Calculated properties

formula, case, theory, remark, "log10 of the defect diffusivity in cm²/s, charge +1, 100 °C", "log10 of the defect diffusivity in cm²/s, charge +1, 200 °C", "log10 of the defect diffusivity in cm²/s, charge +1, 300 °C", "log10 of the defect diffusivity in cm²/s, charge +1, 400 °C"
H at an interstitial site in amorphous InGaZnO4 formed by cooling at 270 K/ps, independent structural model 5 with 168 atoms, DD-PBE0 + transition-state theory with r2SCAN prefactors, "a learned potential made the glass; the activation energy is too high, to judge by measurements; the highest saddle's energy is only estimated", -15.0, -12.1, -10.3, -9.0